First-principles data

[DFT (LDA)] Cd2Zn2Hg2S3Se3 (No. 8) (remark: doubtful: the gap is so narrow that the bands may be inverted): CBM effective mass = 0.03 mₑ
[DFT-HSE06] SiC (No. 160), nanosheet, 2 layers: CBM effective mass = 0.47 mₑ
[DFT-PBEsol] Na2CdTiO4 (No. 82): CBM effective mass = 0.65 mₑ
[r²SCAN+D3(BJ)] ScRuIn (No. 107) (remark: doubtful: the gap is so narrow that the bands may be inverted): CBM effective mass = 2.68 mₑ
[rMS-RPBEl] SrCaRuH6 (F-43m): CBM effective mass = 0.75 mₑ
[HISS+SOC] NbSe2Br2 (No. 12): CBM effective mass = 1.21 mₑ
[HLE16] SrMg5P4 (P-3m1): CBM effective mass = 0.48 mₑ
[HISS] Ca2SCl2 (No. 164): CBM effective mass = 0.63 mₑ
[PBEsol+D3(BJ)] InGaSe3 (No. 12), nanosheet, 1 layer: CBM effective mass = 0.24 mₑ
[vdW-DF2] Rb2GeClI2Br (No. 71): CBM effective mass = 0.25 mₑ
[r²SCAN+D3(BJ)] Bi2PoSe2 (R3m): CBM effective mass = 0.15 mₑ
[SCAN+rVV10] Cs4BiSbO5 (No. 8) (remark: doubtful): CBM effective mass = 1.34 mₑ
[DFT-PBEsol] AlGa3S2Se4 (P1) (remark: doubtful: it relaxed to a cell whose proportions differ from the given one's by over 8%): CBM effective mass = 0.17 mₑ
[DFT-r2SCAN] YSc2InN4 (No. 10): CBM effective mass = 0.33 mₑ
[rev-vdW-DF2] Sn2PtS6 (No. 12), nanosheet, 1 layer: CBM effective mass = 0.78 mₑ
[DFT-PBEsol] K3InBr4 (I4/mmm): CBM effective mass = 0.39 mₑ